Simulation summary

Formula; Symmetry; Case; Functional; Average volume per atom [Å3/atom]
HfZr3Si2Ge2; Pm; -; LAK; 18.5
BaMgHfZrO6; I-4; -; MACE-MPA-0 (machine-learned potential); 13.6
PbGe; F-43m, no. 216; (110) in-plane biaxial strain of +2.25%; PBE; 34.3
RhCoPt2; C2/m, no. 12; -; SevenNet-l3i5 (machine-learned potential); 14.5